We ran PBE0-D3(BJ) on the gas-phase reaction Ir(iPr-amd)(C2H4)2 → Ir(C2H4)2 + iPr-amd (iPr-amd: N,N'-diisopropylacetamidinato) and found that its shortest Ir-N distance to the leaving ligand in the reactant is 2.077 Å, its longest Ir-N distance to the leaving ligand in the reactant is 2.090 Å, its total Wiberg-Mayer bond order to the leaving ligand is 0.87, its Bader charge on the leaving ligand in the reactant is -0.42 e and its electronic dissociation energy to unrelaxed fragments is 520 kJ/mol.